Simulation summary

1. La₅NiTe₂ (space group Pbam): r2SCAN+rVV10 magnetic moment 0.2 Bohr magnetons per atom
2. Ca7InN4 (space group Pbam): r2SCAN ΔEf -0.9 eV per atom
3. Ho₂CuGe₆ (space group Amm2): r2SCAN intraband plasma frequency 3.92 eV, r.m.s. Fermi speed 7.30 ×10⁵ m/s, resistivity–mean free path product (ρλ) 25.5 ×10⁻¹⁶ Ω m², smallest principal plasma frequency 2.93 eV, maximum Drude plasma frequency 4.46 eV, ρ0λ along the best axis 21.5 ×10⁻¹⁶ Ω m²
4. LiPb₂YTe₄ (space group P2/m): r2SCAN+rVV10 VB1–VB2 splitting 0.68 eV